* 4H-SiC (P63mc), S on C's site next to interstitial N, 4H polytype, charge 0, spin 1/2, on the hexagonal site of C, about C1 symmetry: r2SCAN on HSE06 geometries (remark: this charge is never the stable one) net spin magnetization summed over all C sites 0.31 electrons, net spin magnetization summed over all N sites 0.00 electrons, net spin magnetization summed over all S sites 0.02 electrons, net spin magnetization summed over all Si sites 0.67 electrons